First-principles data

Within PBEsol ΔSCF on r2SCAN+rVV10 geometries, a surface Cu atom (bonded to 8 Cu, and to 2 C of the adsorbate; 0.1 Å above the adsorbate-free surface's top heavy atom) beside intact adsorbed acetylacetone (enol) on bare Cu(100) (coverage 0.99 per nm²) (remark: its lab check passed, but had no case like this) is found to have a core-level Cu 2p3/2 binding energy (from the Fermi level, calibrated to one measured line) of 932.68 eV and a core-level Cu 2p3/2 binding-energy shift (relative to the substrate's own line) of -0.13 eV.